{"formula": "(110)-oriented MnCo₃ surface", "sg": "Pmmm, No. 47", "case": "6.1 Å film", "xc": "DFT-PBE", "net magnetization [μ_B/atom]": 2.08}
{"formula": "Co₃FeNi₂P₄", "sg": "Pm, No. 6", "xc": "DFT (LDA)", "net magnetization [μ_B/atom]": 0.05}
{"formula": "NbMoV₂S₈", "sg": "Pmmm, No. 47", "xc": "DFT-PBE", "net magnetization [μ_B/atom]": 0.09}
{"formula": "rokühnite (H₄FeO₂Cl₂)", "case": "(110) face, 5.8 Å film", "xc": "DFT (r2SCAN)", "net magnetization [μ_B/atom]": 0.44}
{"formula": "(100)-oriented MnGaGe surface", "sg": "P4/nmm, No. 129", "case": "9.9 Å film", "xc": "DFT (r2SCAN)", "net magnetization [μ_B/atom]": 0.99}
{"formula": "CoPt", "case": "(11-20) film, about 8 Å thick ({110} on the underlying cubic axes), with Fe for the outermost Co", "xc": "DFT (LDA)", "net magnetization [μ_B/atom]": 1.29}
{"formula": "(112̄0)-oriented MgNiO₂ surface", "sg": "R3̄m, No. 166", "case": "7.4 Å film", "xc": "DFT-PBEsol", "net magnetization [μ_B/atom]": 0.39}
{"formula": "(112̄0)-oriented NiAs-type chromium(II) telluride surface", "case": "6.1 Å film", "xc": "DFT-PBEsol", "net magnetization [μ_B/atom]": 1.86}